First-principles data

Compound; Space group; Case; Method; Remark; CBM effective mass [m0]; expt.
Ge4SSe3; Pm, #6; -; rSCAN; -; 0.25; -
MgS; P63mc, #186; +2% equibiaxial strain in (0001); DFT-PBEsol; -; 0.25; -
YAlO3; R-3, #148; -; DFT-PBEsol; doubtful; 0.63; -
W2SSe3; -; sheet, +3% uniaxial strain in its plane, at right angles to a shortest lattice vector; DFT-PBEsol; -; 0.30; -
In4SeS3; Pm, #6; sheared by +3.6% between the [001] and [010] axes; DFT-PBEsol; doubtful: the k-points may have missed a band edge, or a crossing of bands; 0.32; -
AlScTa2O8; P2; +3% uniaxial strain along [001]; DFT-PBEsol; -; 1.58; -
YScIn2N4; Pm, #6; (001) plane strained biaxially by +3%, remaining dimensions unchanged; DFT-PBEsol; -; 0.17; -
Ti3SnO8; C2/m, #12; -1.2% equibiaxial strain in (001); DFT-PBE; -; 0.74; -
YScGa2O6; P-3m1, #164; -; DFT-PBEsol; -; 0.36; -
GeBi4Te7; P-3m1, #164; -; DFT-r2SCAN; -; 0.13; electron mass 0.27 m_e (298 K, conductivity mass, strongly degenerate n-type, plasma-edge reflectivity)
Si2N2O; Cmc21; +1% biaxial strain in the (001) plane; DFT-PBE; -; 0.45; -
Bi2IBr; Cm, #8; -; PBE+D3(BJ); -; 0.23; -
CdZn4S5; R3m, #160; +1.2% equibiaxial strain in (10-10); DFT-PBE; -; 0.17; -
Rb2MoO4; Fd-3m, #227; -; DFT-PBEsol; -; 3.29; -
YScO3; P63/mmc, #194; uniaxially strained by +0.8% along [1-100]; DFT-PBE; -; 0.93; -
MgZnO2; P3m1, #156; +2% equibiaxial strain in (0001); revPBE; -; 0.24; -